Calculated properties

formula, case, theory, calculated VBM–CBM gap [eV]
AlB2-type lutetium diboride, -1% (0001) biaxial strain, AM05, 0.00